HSE06 run on monoclinic ZrO2 in P21/c, Ga on Zr's site next to a vacancy of O, charge -2, spin 1/2, on the O site with 3 Zr at a mean 2.09 Å, about C1 symmetry, nucleus: Zr with 7 O at 2.05 to 2.28 Å, 3.38 Å from the atom with the most spin (remark: not checked against measurements) finished: ⁹¹Zr quadrupole coupling constant CQ = -24.2 MHz, asymmetry parameter η = 0.15